Simulation summary

1. TiNi2Pd intermetallic [P4/mmm, #123]: RPA@r2SCAN energy of mixing ΔE_mix (reference states: TiPd3 and TiNi3, both in space group Pm-3m) 12.18 meV atom⁻¹